DFT results

## Fe2Co3 in I4/mmm, #139
r²SCAN results
maximum phonon frequency: 324 cm^-1
average phonon frequency: 230 cm^-1
TD derived from the average phonon frequency: 441 K
largest frequency gap in the phonon band structure: 0 cm^-1
vibrational energy at 0 K: 42.8 meV/atom
constant-volume specific heat (Cv, 298 K): 0.389 J g⁻¹ K⁻¹

## Sn4TeS3 in Pm, #6
r²SCAN results
powder SHG coefficient: 123 pm/V
maximum second-order NLO coefficient d for co-polarized fundamental and SH waves: 206 pm/V
Miller δ: 0.043 pm/V

## Ga2V3O8 in C2/c, #15
r2SCAN+U and HSE06 results
ωLO,max: 805 cm^-1

## AlPO4 in P6222
r²SCAN results
remark: has imaginary modes; without LO-TO splitting
ω_max(Γ): 1264 cm^-1